Calculations on an O atom (bonded to 2 Si at 1.60 to 1.63 Å with an angle of 139°; 2.0 Å into the amorphous SiO2 from the interface) in a stack of orthorhombic Hf0.5Zr0.5O2(100) on amorphous SiO2 with r2SCAN ΔSCF on HSE06 geometries (remark: atoms' shifts narrowly missed their lab check; one small model of the interface; the alloy is an ordered stand-in; includes this model's interface dipole) yield an O 1s XPS chemical shift referenced to the mean line in the interior of the orthorhombic Hf0.5Zr0.5O2 of 1.14 eV.
Calculations on an In atom (neighbours O at 2.07, 2.13, 2.21, 2.29, 2.39 and 2.51 Å; nearest metal Ga at 3.08 Å; 4.06 Å from the defect) at an O vacancy (charge +1; the missing O was bonded to 2 In and 1 Ga; nearest metals Ga at 1.3 Å, In at 2.3 Å, In at 3.0 Å, Zn at 3.1 Å and Zn at 3.6 Å) in amorphous InGaZnO4 (cooled at 270 K/ps) with DFT-r2SCAN (remark: not checked against measurements; a learned potential made the glass; it may ionize in a larger cell; this method's Ga and In couplings were 30 to 70% too small in two measured radicals; the isotropic part lacks core polarization; this form is never the stable one in HSE06) yield an isotropic hyperfine constant A_iso of ¹¹⁵In of 230 MHz, a smallest-magnitude eigenvalue of the In-115 hyperfine matrix of 228 MHz, an intermediate-magnitude principal value of the ¹¹⁵In hyperfine tensor of 228 MHz and a principal ¹¹⁵In hyperfine coupling constant of greatest magnitude of 235 MHz.
Calculations on a free-standing (110) film of 16 cation layers cut from zinc blende (F-43m) GaN (pristine surface, indexed using lattice parameters 4.5, 4.5 and 4.5 Å) with r2SCAN+rVV10 (remark: this method missed its lab check) yield a (d_7,8 − d_bulk)/d_bulk for cation planes numbered from the surface (mean over both sides of the slab) of -0.1 % and a (d_8,9 − d_bulk)/d_bulk for cation planes numbered from the surface (mean over both sides of the slab) of -0.1 %.
With LAK on r2SCAN geometries, we obtain for In2O3 (Ia-3) with Cl on 2.08% of the O sites (9.5×10²⁰ cm⁻³) (periodic array of neutral dopants, at the undoped r2SCAN lattice, no spin-orbit coupling) (remark: not checked against measurements) a no. of mobile electrons per dopant atom of 1.
Calculations on the second intermediate in the aqueous cleavage of the Ge-Ge bond of Ge(GeH3)(OH)2-GeH3 (a cluster model of germanium) by water (helped by F⁻) (3 further explicit waters, etchant at 1 mol/L, direct path with no adduct; at this point: with the bond broken and a new group on the center) with ωB97M-V/SMD//B3LYP-D4 yield a partial charge on the central Ge from IAO population analysis of 1.32 e and an IAO partial charge of the leaving germanium atom of -0.34 e.
With r2SCAN+rVV10//rev-vdW-DF2, we obtain for the reaction Rh(C2H4)2Cp(g) + 18 H2O(g) → Rh(s) + 9 CO2(g) + 49/2 H2(g) (remark: this method missed its lab check, putting depositions too far uphill) a reaction energy from total electronic energies of 9.41 eV, a ΔG_rxn (200 °C, each gas at 1 bar) of -2.11 eV, a ΔG_rxn (300 °C, each gas at 1 bar) of -3.62 eV and a ΔG_rxn (400 °C, each gas at 1 bar) of -5.20 eV.
Calculations on CH2CHO(ads) → CHCHO(ads) + H(ads) on the W(110) surface with r2SCAN+rVV10//rev-vdW-DF2 (remark: not checked against measurements) yield a ΔEr (each adsorbed species calculated separately) of -0.71 eV.
Calculations on N at the Σ11 (113)[1-10] symmetric tilt grain boundary in bcc Mo (most stable interstitial site, one solute atom per 0.99 nm²) with DFT-r2SCAN (remark: this method missed its lab check) yield a solute trapping energy relative to an interstitial site in bulk Mo, negative if trapped of -2.53 eV.
Calculations on the reaction O-H* + HfCl4 → O-HfCl3* + HCl at a full inhibitor layer of benzotriazole (bound by benzotriazole + OH* → C6H4N3* + H2O; 2.1 per nm²), less one molecule per cell, on amorphous SiO2 surface with an OH density of 4.1 nm⁻² (1.45 nm² periodic slab, gas held at 10 Pa) with transition-state theory on r2SCAN+rVV10 (remark: not checked against measurements; one patch of a glass that a learned potential made; the reference layer relaxed to a lower form; the slab has a lower form; with estimated vibrations) yield an activation energy for reaction out of the adsorbed state from the Arrhenius equation at 250 °C of 1.20 eV, a log10 of the prefactor of the reaction from the adsorbed state in s⁻¹ at 250 °C of 13.1, a log k (base 10, k in s⁻¹) for the surface reaction from the adsorbed state at 250 °C of 1.5, a log10 of the backward rate constant (s⁻¹) at 250 °C of 11.6 and a log10 of the reaction probability at 250 °C of -1.7.
Calculations on the gas-phase dissociative electron attachment e⁻ + Al(CH2Ph)Cl2 → AlCl2⁻ + CH2Ph with r2SCAN-D4//ωB97X-D3(BJ) (remark: not checked against measurements) yield an Eth (thermochemical, 0 K) of 0.63 eV.
Calculations on a Sb_Si center in beta-Si3N4 (charge state +1, free-carrier scattering neglected, defect concentration 1 × 10²⁰ cm⁻³, directionally averaged) with PBEsol (partly with r2SCAN force constants) + T-matrix and Boltzmann transport (remark: the same calculation in r2SCAN missed its lab check on dopants that give free carriers; the defect's scattering is probably a little low; may not be converged in the phonon mesh; this method makes the pure crystal's conductivity far too high) yield a κ_lat at room temperature with the defect modeled as a pure force-constant perturbation of 106 W/m-K.
Calculations on gaseous Te(NH2) (name: amidotellurium) with r2SCAN-D4//ωB97X-D3(BJ) (remark: not checked against measurements; a ground state's spin is unsure) yield an adiabatic ionization energy of 8.07 eV.
With B2GP-PLYP-D3(BJ)//ωB97X-D3(BJ), we obtain for the gas-phase dissociation aniline → C6H6N (SMILES [NH]c1ccccc1) + H (remark: not checked against measurements; spin-contaminated) a BDE(0 K) of 3.99 eV.
Calculations on gadolinium-doped ZrO2 in the polar Pca2_1 phase, Gd on 6.25% of cation sites with compensating V_O on 1.56% of O sites (ε = +1% (biaxial), (001) film, Zr30Gd2O63 SQS supercell, uniform P reversal, oxygen moving across the cation planes via a Pbcm structure) with r2SCAN+rVV10 (remark: not checked against measurements) yield a transition-state energy for polarization switching, relative to the initial polar state of 149.1 meV per formula unit, an energy of the polarization-reversed state with respect to the starting state, for a fixed dopant arrangement of 15.1 meV per formula unit and a c-axis spontaneous polarization, half the polarization change on switching of 68.4 μC/cm2.
With rev-vdW-DF2, we obtain for CH3CH2CH2CH(ads) → CH3CH2CH2C(ads) + H(ads) on the Co(0001) surface (remark: this method missed its lab check) an ETS − EIS, with the adsorbed reactant as initial state of 0.09 eV.
Calculations on F migration by the interstitial mechanism in Nb in Im-3m (path: the lowest for long-range travel) with DFT-r2SCAN (remark: an unconfirmed saddle; the same calculation in PBEsol missed its lab check) yield an activation volume for migration (positive when the barrier increases with pressure) of 2.2 Å³, a rate of change of the diffusion barrier with equibiaxial tensile strain in the (110) plane, lowest value over orientations of -24 meV/%, a rate of change of the diffusion barrier with equibiaxial tensile strain in the (110) plane, highest value over orientations of 15 meV/%, a lower limit over orientations of the slope of hopping barrier versus tensile strain, uniaxial loading along [100] of -21 meV/% and an upper limit over orientations of the slope of hopping barrier versus tensile strain, uniaxial loading along [100] of 20 meV/%.